otherwise clean Si(001)-2×1, with one C atom in the nearest like top site that isn't bonded to the site, reaction GeH3* → GeH2* + H* (decomposition of an adsorbed fragment; the group's H moves to a surface Si atom that is three or more bonds from its site, and its Ge atom bonds to a surface Si atom that is bonded to its site) at the two atoms of one dimer (Si-GeH3 and Si-H), 2.36 nm² cell
functional: HSE06-D3(BJ)//r2SCAN+rVV10
remark: r2SCAN+rVV10 missed its lab check on barriers; a bare dimer is flat rather than buckled in some state; a higher saddle may lie on the way; a spin crossing wasn't calculated; a structure isn't fully relaxed
activation barrier: 0.86 eV
reverse barrier: 0.84 eV

amorphous SiO₂ with 4.1 OH/nm², reaction O-H* + O-HfI3* → (O)2HfI2* + HI (later ligand exchange; following O-H* + HfI4 → O-HfI3* + HI; the grafted Hf is bonded to one O and one OH of the surface), surface cell area 1.45 nm²
functional: HSE06-D3(BJ)//r2SCAN+rVV10
remark: r2SCAN+rVV10 missed its lab check on barriers; one patch of a glass that a learned potential made
activation barrier: 0.60 eV
reverse activation energy from the adsorbed products: 0.36 eV
ΔE‡_overall, largest rise from any state to a subsequent one, desorption step included: 0.77 eV

amorphous TiO₂ with 4.1 OH/nm², reaction C5H13O3Si* + H2O → C5H14O3Si + OH* at a full inhibitor layer of trimethoxy(propyl)silane (bound by Si(nPr)(OMe)3 + H* → SiC5H13O2* + CH4O; 2.0 per nm²), 1.46 nm² surface unit cell
functional: optB88-vdW//r2SCAN+rVV10
remark: r2SCAN+rVV10 missed its lab check on layers' densities and losses; one patch of a glass that a learned potential made; the reference surface relaxed to a lower form
energy barrier with respect to the adsorbed state: 1.26 eV
E_TS − E(separated reactants): 0.42 eV
E(adsorbed products) − E(separated reactants): 0.16 eV
ΔE_r for non-interacting reactants going to non-interacting products: 1.53 eV
product desorption energy: 1.38 eV

Si(110) surface with all other surface sites capped by H, reaction B2H6(g) → BH3* + BH3(g) (dissociative adsorption) at two bonded surface atoms (bare Si and bare Si), surface cell area 1.25 nm²
functional: HSE06-D3(BJ)//r2SCAN+rVV10 with a ωB97M-V cluster correction
remark: r2SCAN+rVV10 missed its lab check on barriers; the products lie above the transition state; the saddle covers only part of the step
activation energy with respect to the adsorbed reactant: 0.45 eV
saddle-point energy relative to the separated reactants: 0.10 eV
ΔE‡_overall, largest rise from any state to a subsequent one, desorption step included: 0.53 eV

otherwise H-covered Si(001)-2×1, reaction SiH2CH3* + H* → SiH2* + CH4(g) (elimination from an adsorbed fragment; the group's CH3 leaves with the other site's H) at neighbouring atoms of two dimers in one row (Ge-SiH2CH3 and Ge-H), 2.36 nm² cell
functional: ωB97M-V//r2SCAN+rVV10
remark: not checked against measurements
activation barrier: 2.76 eV

β-Si3N4(0001) with 6.0 OH and 6.0 NH per nm², reaction O-H* + Mo(NMe2)4 → O-Mo(NMe2)3* + HNMe2 (Mo(NMe2)4 = tetrakis(dimethylamido)molybdenum), 1.50 nm² cell
functional: optB88-vdW//r2SCAN+rVV10
remark: r2SCAN+rVV10 missed its lab check on barriers; from a constrained structure, not a true saddle; the slab has a lower form
energy barrier with respect to the adsorbed state: 0.55 eV
E_TS − E(separated reactants): -0.50 eV

H-terminated Si(001)-(2×1) apart from the reaction site, with one P atom in the nearest equivalent top-layer site not bonded to the reaction site, reaction Si2H6(g) → SiH3* + SiH3* (dissociative adsorption) at the two atoms of one dimer (bare Si and bare Si), P with no H attached, in-plane cell area 2.36 nm2
functional: rev-vdW-DF2//r2SCAN+rVV10
remark: r2SCAN+rVV10 missed its lab check on barriers
activation energy with respect to the adsorbed reactant: 0.52 eV
saddle-point energy relative to the separated reactants: 0.08 eV
reverse barrier: 2.59 eV
max(E_j − E_i) over all states i and later states j of the reaction path: 0.52 eV

amorphous Al2O3 with 7.2 OH per nm², reaction O-H* + BuCCH → O-(BuCCH·H)* (BuCCH = 1-hexyne), 1.11 nm² cell
functional: HSE06-D3(BJ)//r2SCAN+rVV10
remark: r2SCAN+rVV10 missed its lab check on barriers; includes a surface proton's move; one patch of a glass that a learned potential made; other bonds change too; the slab has a lower form
energy barrier with respect to the adsorbed state: 1.55 eV

a-SiCN:H (39 at.% H, Si₃₆N₂₂C₂₈H₅₄), reaction Si-C + NH3 → Si-NH2 + H-C of one molecule with one Si-C bond, at the bond with the most stable TS found
functional: rev-vdW-DF2 on r2SCAN+rVV10 geometries
remark: barely checked against measurements; the glass is a bond-switching model; probably about 0.2 eV too low, to judge by coupled cluster on molecules
ΔE‡ relative to the molecule's lowest minimum beside the bond: 1.00 eV

clean m-HfO₂(-111), etch step PF3(g) → F (on 1 Hf) + PF2 (on 2 Hf and 1 O) (PF3 breaking its P-F bond), surface unit cell of 1.31 nm²
functional: rev-vdW-DF2//r2SCAN+rVV10
remark: not checked against measurements; the path starts from an adduct; the saddle covers only a later part of the step
reaction barrier with respect to the adsorbed reactant: 0.03 eV
transition-state energy vs. reactants at infinite separation: -1.09 eV
largest cumulative energy rise between any state and a later one on the reaction pathway: 0.03 eV

otherwise adsorbate-free GaN(10-10) surface, reaction Al(CH3)3(g) + NH2* → NH(Al(CH3)2)* + CH4(g) (exchange with a surface group; the two bonds swap partners) at a surface Ga atom, H* on an N next to the site, 1.32 nm² cell
functional: HSE06-D3(BJ)//r2SCAN+rVV10
remark: not checked against measurements
activation energy with respect to the adsorbed reactant: 1.80 eV
saddle-point energy relative to the separated reactants: -0.62 eV
reverse activation energy from the adsorbed products: 1.48 eV

Cl-covered Ge(001)-2×1, reaction SiH4(g) + Cl* → H* + SiH3Cl(g) (exchange with a surface group; the two bonds swap partners) at a surface Sn atom next to Ge, 2.56 nm² cell
functional: r2SCAN+rVV10
remark: not checked against measurements
activation energy with respect to the adsorbed reactant: 1.23 eV
saddle-point energy relative to the separated reactants: 1.05 eV
reverse activation energy from the adsorbed products: 1.22 eV
ΔE‡_overall, largest rise from any state to a subsequent one, desorption step included: 1.23 eV